RhCuAl4 (space group P4/mmm) (at 5 GPa) was studied in LDA, where its calculated bandgap equals 0.00 eV.
cubic perovskite BaGeO3 (at 8 GPa) was studied in HSE06, where its calculated bandgap equals 0.91 eV.
CsCl-type RbBr (space group No. 221) (+0.75% uniaxial strain along [110]) was studied in GGA-PBEsol, where its calculated bandgap equals 4.02 eV. Measurements on unstrained RbBr (rocksalt, Fm-3m) find a band gap of 7.4 eV.
Cs2FBr (space group No. 123) was studied in HSE06@PBE, where its calculated bandgap equals 5.45 eV.
PdNi3Si4 (space group Pm) (+0.5% uniaxial strain along [100]) was studied in GGA-PBE, where its calculated bandgap equals 0.00 eV.
Mg2Si (space group No. 225) was studied in GW (G0W0 from PBE), where its calculated bandgap equals 0.63 eV. In the lab, Mg2Si (Fm-3m) shows a band gap of 0.77 eV (antifluorite, 0 K, indirect).
Within LDA, BaCaHf2O6 (space group No. 99) is found to have a calculated bandgap of 3.28 eV.
Pb3SnS4 (space group P4/mmm) (+2.4% biaxial strain in the (110) plane) was studied in PBE0, where its calculated bandgap equals 0.99 eV.
Within SCAN, Ge5SiN8 (space group No. 216) is found to have a calculated bandgap of 2.41 eV.
Within HSE06@PBE, Li2TaSbO6 (space group No. 148) is found to have a calculated bandgap of 4.94 eV.
AgAuCuSn (space group No. 156) was studied in GGA-PBEsol, where its calculated bandgap equals 0.00 eV.
Within LDA, antiperovskite Fe3RhN (space group Pm-3m) (-0.5% biaxial strain in the (001) plane) is found to have a calculated bandgap of 0.00 eV.
Within GGA-PBE, CaMgOS (space group No. 160) is found to have a calculated bandgap of 2.25 eV.
Within GW (G0W0 from PBEsol), WO3 (space group Pm-3m) (-1.2% uniaxial strain along [111]) is found to have a calculated bandgap of 1.15 eV. Experiment gives unstrained WO3 (P21/c) a band gap of 2.7 eV.
ScGa3N4 (space group P-6m2) (at 6 GPa) was studied in GW (G0W0 from PBE), where its calculated bandgap equals 2.01 eV.
Within HSE06, GeSiCSn (space group Pmn21) (+2% uniaxial strain along [001]) is found to have a calculated bandgap of 0.58 eV.